Ag substituting for Au in Mg2AuSn [P4/mmm] (1 in 8) was studied in MS1 (remark: doubtful: it includes the strain energy of another functional's geometry), where its substitutional energy equals 0.81 eV.
Within DFT (r2SCAN), carbon substituting for nitrogen (CN) in Li7AuN2 [Cmmm] (on 1 of 12 sublattice sites) is found to have a substitutional energy of 3.71 eV.